At the rVV10+SOC level, intermetallic TiCo2Al2 (I4/mmm) shows a total magnetic moment per atom of 0.5 μB/atom.

At the DFT-HSE06 level, AlN (aluminum nitride) (F-43m) ((001) biaxial strain, ε = -1%) shows a calculated E_gap of 4.6 eV. In experiments on unstrained AlN (zincblende, F-43m), the band gap is 5.34 eV.